Calculated properties

We ran r2SCAN+rVV10 on the reaction Hf(OtBu)4 → C16H35HfO4* + H* (by C-H scission; Hf(OtBu)4 = tetrakis(tert-butoxo)hafnium) at a full inhibitor layer of 3-hexyne (bound by hexyne → C6H9* + ½ H2; 3.4 per nm²) on clean (110) surface of tungsten (1.48 nm² of surface per supercell) (remark: not checked against measurements) and found that its TS energy relative to separated reactants is 1.98 eV, its activation energy from the adsorbed state is 2.84 eV, its shift of the transition-state energy by the inhibitor, inhibited less uninhibited surface, each at its best site is 4.89 eV and its final-state energy with products adsorbed, relative to reactants at infinite separation is 1.40 eV.

When Zn on Si's site in 4H-SiC (P63mc) (4H polytype, charge 0, spin 1, on the hexagonal site of Si, about Cs symmetry, nucleus: Zn with 4 C at 1.96 to 2.12 Å, part of the defect, 2.12 Å from the atom with the most spin) is calculated with r2SCAN on HSE06 geometries, the ⁶⁷Zn quadrupolar coupling constant C_Q is -39.6 MHz and the spin-up minus spin-down electron count in the atom's Voronoi cell is 0.152 electrons.

We ran transition-state theory on r2SCAN+rVV10 on the reaction [C2H2N3]* + HfCp(NMe2)3 → NMe2* + [C2H2N3]Hf(C5H5)(NMe2)2* (HfCp(NMe2)3 = (cyclopentadienyl)tris(dimethylamido)hafnium) at a full inhibitor layer of 1,2,4-triazole (bound by triazole → C2H2N3* + ½ H2; 5.4 per nm²) on bare Cu(111) (1.48 nm² cell, gas at 10 Pa) (remark: not checked against measurements; a structure isn't fully relaxed; from a constrained structure, not a true saddle; the final products' energy is unknown; with estimated vibrations) and found that its log10 of the net rate per site in s⁻¹ at 150 °C, ignoring competing reactions is -25.4, its log10 of the net rate per site in s⁻¹ at 250 °C, ignoring competing reactions is -20.2 and its log10 of the net rate per site in s⁻¹ at 350 °C, ignoring competing reactions is -17.4.

When a sulfur-on-nitrogen substitution in β-Si3N4 (ground-state configuration in each charge state) is calculated with DD-r2SCAN (remark: a doubtful state; not checked against measurements), the lowest eigenvalue of the elastic dipole tensor in charge state -1, with the Fermi level at the VBM (positive for lattice expansion) is 6.9 eV, the middle eigenvalue of the elastic dipole tensor, charge state -1, E_F at the valence band maximum (positive for lattice expansion) is 15.8 eV and the largest principal value of the elastic dipole tensor in charge state -1 with the Fermi level at the VBM (positive for lattice expansion) is 26.8 eV.

When a free-standing 1.78 nm thick (111) film of Ir (Fm-3m) (8 atomic layers, with 7.8 N atoms/nm² adsorbed in an ordered layer on the top face, 300 K, current along [10-1]) is calculated with PBEsol on rescaled r2SCAN geometries (remark: not checked against measurements), the width-normalised Sharvin conductance G_Sh/W is 33.5 G₀/nm, the ballistic electrical conductance divided by cross-section area is 1.47 ×10¹⁵ S/m², the ballistic conductance per area normalized to the bulk value is 0.718, the conductivity relative to bulk at the same constant relaxation time is 0.505 and the ballistic conductance ratio G/G_clean (same crystallographic direction) is 0.845.

We ran DFT (PBEsol) on the band of the O-H stretch of OH bonded to three Zn (one mode per cell) at the reacting site after the step O-H* + MoO2Cl2 → O-MoO2Cl* + HCl on hydroxylated wurtzite ZnO(0001) surface at a bridging OH coverage of 5.6 nm⁻² (computational cell 1.1 nm² in area) (remark: such values missed their lab check in r2SCAN+rVV10; the slab has an unscreened polarization field; the product may have lower forms) and found that its harmonic vibrational wavenumber ν̃ is 3661 1/cm.

When Mg/Ti co-substituted GaN in the layered hexagonal phase, kept flat, with cation-site fractions of 16.7% and 16.7%, respectively (fully relaxed, single Ga32Mg8Ti8N48 SQS) is calculated with r2SCAN meta-GGA (remark: the same calculation in HSE06 missed its lab check), the calculated bandgap (counting any defect levels) is 1.2 eV.

We ran r2SCAN+rVV10 on acetylacetone (enol) adsorbed on hydroxylated monoclinic HfO2(-111), with 2.3 terminal OH and 2.3 bridging OH per nm² (not dissociated, surface concentration 0.76E14 cm-2) (remark: at best metastable, as a reacted form is lower in r2SCAN+rVV10; a bond of the surface opens) and found that its surface distortion energy is 3.05 eV, its distortion energy of the adsorbate, E_dist,ads is 2.71 eV, its adsorbate-surface interaction energy E_int at the adsorbed geometry is -7.28 eV and its non-local dispersion part of the adsorption energy is -0.53 eV.

When P42/nmc-phase ZrO2 whose cation sites are 6.25% Al and whose O sites are 1.56% vacant, the vacancies compensating the dopant (lattice-matched to the polar phase's (111) plane under 0% biaxial strain, own minimum-energy orientation, cation disorder from a single Zr30Al2O63 SQS) is calculated with r2SCAN meta-GGA (remark: not checked against measurements), the orientationally averaged ε_∞ is 4.92.

When the aqueous oxidation of the Ge-H bond of GeH(SiH3)F-H (a cluster model of SiGe) by HO2⁻ (3 further explicit waters, etchant at 1 mol/L, multistep oxidation) is calculated with ωB97M-V/C-PCM//B3LYP-D4 (remark: this method missed its lab check; probably too high, as this functional overestimates saddles with a long O-O bond; ωB97M-V's barriers for Ge and SiGe are far above those from measured etch rates), the Gibbs free energy barrier at 25 °C (largest rise from the reactants or any preceding minimum) is 122.7 kJ/mol and the common logarithm of the transition-state theory (TST) rate per bond per second in 1 molar etchant at 25 °C is -8.7.

When the gas-phase reaction ZnBr2 → ZnBr + Br is calculated with CCSD(T)//PBE0-D3(BJ), the bond strength as the dissociation enthalpy at T = 298 K is 381.4 kJ/mol.

When the reaction SiH2* → SiH* + H* (decomposition of an adsorbed fragment; the group's H moves to a surface Si atom that is two bonds from its site) bridging the two atoms of one dimer (Si and Si) on otherwise clean Si0.5Ge0.5(001)-(2×1) coherently strained to Si (−2.0% strain) (slab model with a 2.36 nm² lateral cell) is calculated with RPBE//r2SCAN+rVV10 (remark: r2SCAN+rVV10 missed its lab check on barriers; one random arrangement of the alloy), the forward reaction barrier, E_a,fwd is 1.09 eV and the barrier for the reverse reaction is 0.92 eV.

When the magnesium–vacancy pair moving on the cobalt sublattice in hcp Co (#194) (path: the lowest for long-range travel) is calculated with DFT (PBEsol) (remark: a rival form or path lies close; the same calculation in RPBE missed its lab check), the ΔV_m (> 0 if the migration barrier rises under compression) is 1.3 Å^3, the rate of change of the diffusion barrier with equibiaxial tensile strain in the (001) plane is -6 meV/%, the minimum strain derivative of the migration barrier over orientations, uniaxial stress along [100] (tensile strain positive) is -43 meV/% and the highest change in migration barrier per unit tensile strain over all orientations, uniaxial stress along [100] is 59 meV/%.

When B20 CoSi is calculated with LAK (remark: not checked against measurements), the ρ₀ × λ, isotropic constant electron mean free path is 130 ×10⁻¹⁶ Ω m².

We ran rev-vdW-DF2//r2SCAN+rVV10 on the reaction HF(g) → HF(surface, split or whole) on originally adsorbate-free amorphous InGaZnO4 following an uptake of 0.9 HF per nm² (periodic surface cell, 1.16 nm² in area) (remark: not checked against measurements; one patch of a glass that a learned potential made) and found that its average reaction energy from zero to this coverage is -1.64 eV.

When the reaction 9 AlH3(N(CH3)3)(g) + 2 Co(CO)3(NO)(g) → Co2Al9(s) + 9 N(CH3)3(g) + 6 CO(g) + 23/2 H2(g) + N2(g) + 2 H2O(g) is calculated with RPBE//rev-vdW-DF2 (remark: this method missed its lab check, putting depositions too far uphill), the electronic contribution to the reaction energy is -4.80 eV, the Gibbs free energy of reaction at 200 °C and 1 bar partial pressure of each gas is -16.24 eV, the Gibbs free energy of reaction at 300 °C and 1 bar partial pressure of each gas is -18.50 eV and the Gibbs free energy of reaction at 400 °C and 1 bar partial pressure of each gas is -20.76 eV.